First-principles data

monoclinic HfO2 (space group P21/c), Ti on Hf's site next to Y on Hf's site
functional: HSE06 hybrid DFT
remark: the host may rearrange around Ti_Hf–Y_Hf(+1)
pair binding energy for Ti_Hf^+ + Y_Hf^0 ⇌ (Ti_Hf-Y_Hf)^+ (isolated defects minus complex): 0.33 eV

ferroelectric LN (space group R3c), H_O center, at the chemical potential limit most favorable to the defect
functional: r²SCAN with HSE06 band edges
remark: further charges may be stable
charge-state +1 formation energy (E_F at the VB maximum): -2.05 eV
charge-state -1 formation energy (E_F at the VB maximum): 7.53 eV